First-principles data

With LDA, we obtain for cubic W3Al (Pm-3n) a V/N of 14.9 Å³ per atom.
Calculations on CaAlSi (Cmcm) with PBEsol yield a polycrystalline P-wave velocity of 6.869 km s⁻¹, a polycrystalline shear wave velocity of 4.059 km s⁻¹ and a Θ_D (elastic) of 490.5 K.
With r²SCAN, we obtain for cubic HfPt3B (Pm-3m) (remark: doubtful; without LO-TO splitting) a highest Γ-point phonon frequency of 482 1/cm.
With HSEsol, we obtain for trigonal dizirconium carbide (Zr2C) (P-3m1) (at the lattice parameters of Ta2C) a calculated bandgap energy of 0.00 eV.
Calculations on triclinic InFeF6 (P-1) (uniaxially strained by -1% along [11-20]) with PBEsol+DMFT yield a largest long-lived d-shell local moment in the paramagnetic state of 4.805 μ_B and a largest instantaneous d-electron local moment of 4.823 μ_B.
With PBEsol, we obtain for hexagonal NiGeN2 (P63/mmc) a DOS within ~0.2 eV of E_F of 0.313 states/eV per atom, a Hill shear modulus of 101.0 GPa, an E_VRH of 258.1 GPa, an elastic tensor component C11 of 279.1 GPa, an elastic tensor component C12 of 118.0 GPa and an elastic tensor component C13 of 119.9 GPa.
Calculations on Ge2N2O (Cmc21) (-2% uniaxial strain along [010]) with PBEsol (remark: without LO-TO splitting) yield a highest Γ-point phonon frequency of 879 1/cm.
With HSE06, we obtain for monoclinic nickel diphosphide (C2/c) ((010)-plane biaxial strain: +3%, cell clamped out of plane) (remark: doubtful: the k-points may have missed a band edge, or a crossing of bands) a calculated bandgap energy of 1.26 eV. Experimentally, unstrained NiP2 (C2/c) has an optical gap of 0.73 eV (300 K, direct).